First-principles data

According to DFT-r2SCAN, LaB₂C (space group R3̄m, No. 166) has a calculated band gap of 0.00 eV.
In experiments on CaTa2O6 (phase not stated), the band gap is 4.0 eV. According to DFT-HSE06, CaTa₂O₆ (calcium metatantalate) (space group Pbcn, No. 60) has a calculated band gap of 6.06 eV.